First-principles data

compound & system & method & remark & result \\
\hline
layered hexagonal ZnO with Al donors on 12.5% of the cation sublattice and compensating metal-site vacancies on 6.25% of it, flat layers imposed & fully relaxed Zn$_{39}$Al$_6$O$_{48}$ supercell, one special quasi-random structure & DFT (r2SCAN) & - & cell length a 3.390 Å; lattice constant c 4.409 Å \\
Sn-doped polar orthorhombic ZrO$_2$ (Pca2₁) with Sn on 6.25% of cation sites & (001) thin film under +2% biaxial strain, one quasirandom Zr$_{30}$Sn$_2$O$_{64}$ supercell & DFT (r2SCAN) & not checked against measurements & cell length a 5.403 Å; unit-cell edge b 5.169 Å; lattice constant c 5.053 Å \\
planar-constrained hexagonal h-ZnO with 16.7% of the cations replaced by Co & fully relaxed Zn$_{40}$Co$_8$O$_{48}$ supercell, one special quasi-random structure & DFT (LDA) & not checked against measurements & cell length a 3.370 Å; lattice constant c 4.387 Å \\
a (001) superlattice of perovskite CaTiO3 and CaHfO3 & 1 and 1 cation planes in turn, stress-free, space group P21, pseudocubic axes a ≤ b & r2SCAN+rVV10 & not checked against measurements & a-axis length 3.898 Å; cell parameter along the b axis 3.908 Å; lattice parameter c 3.892 Å; formula-unit volume 59.26 Å³; avg. ∠M–X–M (X = anion linking MX₆ octahedra) 149.6 °; maximum deviation from 90° of the angles between lattice vectors 1.5 ° \\
calcium and titanium co-doped AlN, hexagonal BN-like polymorph with planarity enforced, 16.7% and 16.7% of cation sites respectively & lattice-matched in plane to wurtzite (0001), biaxially strained by +3%, one SQS supercell (Al$_{32}$Ca$_8$Ti$_8$N$_{48}$) & DFT (r2SCAN) & not checked against measurements & cell length a 3.352 Å; lattice constant c 4.424 Å \\
planar-constrained hexagonal h-GaN with 33.3% of the cations replaced by Gd & lattice-matched in plane to wurtzite (0001), biaxially strained by +3%, one SQS supercell (Ga$_{32}$Gd$_{16}$N$_{48}$) & r2SCAN+rVV10 & not checked against measurements & cell length a 3.506 Å; lattice constant c 5.001 Å \\
wurtzite ZnO alloyed with Cd at 25% of the cation sites & (0001) thin film under 0% biaxial strain, one quasirandom Zn$_{36}$Cd$_{12}$O$_{48}$ supercell & r2SCAN+rVV10 & not checked against measurements & cell length a 3.319 Å; lattice constant c 5.303 Å \\
zb-Al$_{0.75}$Sc$_{0.25}$N:Mg,Si with Mg on 8.33% and Si on 8.33% of cation sites & fully relaxed Al$_{28}$Sc$_{12}$Si$_4$Mg$_4$N$_{48}$ supercell, one special quasi-random structure & r2SCAN+rVV10 & not checked against measurements & cell length a 4.498 Å \\